DFT results

crystal; symmetry; functional; remark; result
MnFeAgAl₃; I4/mmm; DFT-PBEsol; -; "density of states within about 0.4 eV of the Fermi level 0.715 states/eV per atom; spin polarisation near the Fermi level -57.21 %; largest spin moment on one atom 1.873 μB"
ScPt2Zn2Ga2; R-3m; DFT (LDA); doubtful: it includes the strain energy of another functional's geometry; energy of formation -0.71 eV per atom